DFT results

the bands' velocities (r²SCAN, with PBEsol's spin-orbit correction) run on PdTe5 [P2/m] finished: plasma energy in r2SCAN, with any correction for spin-orbit coupling = 3.81 eV
the bands' velocities (r²SCAN, with PBEsol's spin-orbit correction) run on CaIrSn2 [Cmcm] finished: plasma energy in r2SCAN, with any correction for spin-orbit coupling = 3.72 eV
the bands' velocities (r²SCAN, with PBEsol's spin-orbit correction) run on Ta6Mo [C2/m] finished: plasma energy in r2SCAN, with any correction for spin-orbit coupling = 6.09 eV
the bands' velocities (r²SCAN, with PBEsol's spin-orbit correction) run on Mg16Al12Sn [I-43m] finished: plasma energy in r2SCAN, with any correction for spin-orbit coupling = 4.29 eV
the bands' velocities (r²SCAN, with PBEsol's spin-orbit correction) run on Sc4GeTe3 [I4/mmm] finished: plasma energy in r2SCAN, with any correction for spin-orbit coupling = 3.57 eV
the bands' velocities (r²SCAN, with PBEsol's spin-orbit correction) run on HfZrN2 [P4/mmm] finished: plasma energy in r2SCAN, with any correction for spin-orbit coupling = 8.94 eV
the bands' velocities (r²SCAN, with PBEsol's spin-orbit correction) run on Sc3TaN4 [P63/mmc], spin-orbit: if heavy finished: plasma energy in r2SCAN, with any correction for spin-orbit coupling = 1.81 eV
the bands' velocities (r²SCAN, with PBEsol's spin-orbit correction) run on AuCdIn [F-43m] finished: plasma energy in r2SCAN, with any correction for spin-orbit coupling = 7.99 eV
the bands' velocities (r²SCAN, with PBEsol's spin-orbit correction) run on Sr2PtCu [P21/m] finished: plasma energy in r2SCAN, with any correction for spin-orbit coupling = 3.21 eV
the bands' velocities (r²SCAN, with PBEsol's spin-orbit correction) run on A15 Zr3Hg finished: plasma energy in r2SCAN, with any correction for spin-orbit coupling = 3.42 eV
the bands' velocities (r²SCAN, with PBEsol's spin-orbit correction) run on Y2HfN3 [P-3m1] finished: plasma energy in r2SCAN, with any correction for spin-orbit coupling = 5.19 eV
the bands' velocities (r²SCAN, with PBEsol's spin-orbit correction) run on LuZr2N3 [P-3m1], spin-orbit: if heavy finished: plasma energy in r2SCAN, with any correction for spin-orbit coupling = 6.02 eV